Computed values

Task: estimate the GGA-PBEsol result for Cd₃Hg₂ZnTe₆ (space group Cm) (-1.5% isotropic strain within the (001) plane).
Answer: cell volume per atom 33 Å^3/atom

Task: estimate the r2SCAN+D3(BJ) result for thiourea phase I (CH₄N₂S).
Answer: cell volume per atom 11 Å^3/atom

Q: What does GGA-PBEsol give for Ni₃In₂Se₂ shandite (ε_[11̄00] = +1%, uniaxial)?
A: The cell volume per atom is 17 Å^3/atom.

Q: What does SevenNet-0 (machine-learned potential) give for GeSi3C3 (space group R3m) (at 2.5 GPa)?
A: The cell volume per atom is 11 Å^3/atom.